Computed values

Task: estimate the DD-r2SCAN result for N on O's site next to a vacancy of O in HfSiO4 (I41/amd) (in its lowest form at each charge) (remark: not checked against measurements).
Answer: relaxation volume (charge -1, Fermi level at the valence band top) -0.5 Å³, relaxation volume (charge -1, Fermi level at the conduction band bottom) -4.4 Å³, slope of the formation energy with tensile biaxial strain in the (001) plane (charge -1, Fermi level at the valence band top) -5 meV/%, slope of the formation energy with tensile strain under uniaxial stress along [100] (charge -1, Fermi level at the valence band top, minimum over orientations) -12 meV/% and slope of the formation energy with tensile strain under uniaxial stress along [100] (charge -1, Fermi level at the valence band top, maximum over orientations) 6 meV/%